[transition-state theory on HSE06-D3(BJ)//r2SCAN+rVV10] β-Si3N4(0001) with 6.0 OH and 6.0 NH per nm², carrying the product of Mo(CO)6 → Mo(CO)5* + CO, reaction Mo(CO)5* + H2 → Mo(CO)4(H2)* + CO, cell footprint 1.50 nm², gas pressure set to 10 Pa (remark: not checked against measurements; the ligand could probably leave far faster unaided; the slab has a lower form): log10 k_fwd (k_fwd in s⁻¹, adsorbed reactant) at 250 °C = 3.3
[transition-state theory on optB88-vdW//r2SCAN+rVV10] methylated amorphous SiO2 (a model of SiOCH), with 2.8 Si-CH3 and 1.4 OH per nm², reaction O-H* + RuCpEt(CO)2 → O-Ru(C5H5)(CO)2* + C2H6 (RuCpEt(CO)2 = dicarbonyl(cyclopentadienyl)(ethyl)ruthenium) at a full inhibitor layer of bis(dimethylamino)dimethylsilane (bound by SiMe2(NMe2)2 + H* → SiC4H12N* + C2H7N; 0.7 per nm²), 1.45 nm² cell, gas at 10 Pa (remark: not checked against measurements; an unconfirmed saddle; one patch of a glass that a learned potential made; the slab may have a lower form; with estimated vibrations): log10 k_fwd (k_fwd in s⁻¹, adsorbed reactant) at 250 °C = -7.6
[transition-state theory on optB88-vdW//r2SCAN+rVV10] amorphous Al₂O₃ with 7.2 OH per 100 Å² of surface, reaction O-[C3H9Si]* + Ru(EtCp)2 → O-Ru(EtCp)* + [C3H9Si]EtCp (Ru(EtCp)2 = bis(ethylcyclopentadienyl)ruthenium) at a full inhibitor layer of (dimethylamino)trimethylsilane (bound by SiMe3(NMe2) + H* → SiC3H9* + C2H7N; 2.7 per nm²), cell footprint 1.11 nm², gas pressure set to 10 Pa (remark: not checked against measurements; a higher saddle may lie on the way; from a constrained structure, not a true saddle; one patch of a glass that a learned potential made; the slab has a lower form; with estimated vibrations): log10 k_fwd (k_fwd in s⁻¹, adsorbed reactant) at 250 °C = -28.2
[transition-state theory on rev-vdW-DF2//r2SCAN+rVV10] bare Cu(111) slab, reaction [C2H3O2]* + AlMe3 → Me* + [C2H3O2]AlMe2* (AlMe3 = trimethylaluminium) at a full inhibitor layer of acetic acid (bound by AcOH → C2H3O2* + ½ H2; 6.7 per nm²), less one molecule per cell,, cell footprint 1.48 nm², gas pressure set to 10 Pa (remark: not checked against measurements; with estimated vibrations): log10 k_fwd (k_fwd in s⁻¹, adsorbed reactant) at 250 °C = 6.2